Computed values

r2SCAN meta-GGA run on Sr3PbS4 (P4/mmm) (remark: without LO-TO splitting) finished: highest phonon wavenumber at q = 0 (without LO–TO splitting) = 243 cm^-1
MACE-MPA-0 (machine-learned potential) run on Pd2Sn3 (P-3m1) (remark: without LO-TO splitting) finished: highest phonon wavenumber at q = 0 (without LO–TO splitting) = 126 cm^-1
PET-OMat-S (machine-learned potential) run on Sc2MnCuSi4 (Amm2) (remark: without LO-TO splitting) finished: highest phonon wavenumber at q = 0 (without LO–TO splitting) = 454 cm^-1
SevenNet-0 (machine-learned potential) run on PbCrF6 (R-3m) (remark: without LO-TO splitting) finished: highest phonon wavenumber at q = 0 (without LO–TO splitting) = 559 cm^-1
MACE-MPA-0 (machine-learned potential) run on SrGaB2O6 (R-3) (remark: without LO-TO splitting) finished: highest phonon wavenumber at q = 0 (without LO–TO splitting) = 1075 cm^-1
r2SCAN meta-GGA run on Cd4S3Te (Pm) (remark: without LO-TO splitting) finished: highest phonon wavenumber at q = 0 (without LO–TO splitting) = 281 cm^-1
BEEF-vdW run on Tl3NbO4 (I-42m) (remark: without LO-TO splitting) finished: highest phonon wavenumber at q = 0 (without LO–TO splitting) = 764 cm^-1
PET-OMAD-S (machine-learned potential) run on Au2Ag3 (Immm) (remark: without LO-TO splitting) finished: highest phonon wavenumber at q = 0 (without LO–TO splitting) = 155 cm^-1